## amorphous InGaZnO4 of low density (5.53 g/cm³), Ga atom (with a share of the trapped electrons; neighbours O at 1.86, 1.87 and 1.89 Å; nearest metal Zn at 2.50 Å; 1.62 Å from the defect) at an O vacancy (charge 0; the missing O was bonded to 2 In, 1 Ga and 1 Zn; nearest metals Zn at 1.5 Å, Ga at 1.6 Å, In at 2.3 Å, In at 2.6 Å and Zn at 3.8 Å)
r²SCAN results
remark: not checked against measurements; a learned potential made the glass; with the core hole its sign may differ
Ga 1s BE shift (initial state only) vs. mean Ga BE of the defect-free film: 0.05 eV
initial-state chemical shift of the Ga 1s XPS binding energy from the same atom's defect-free value: 0.10 eV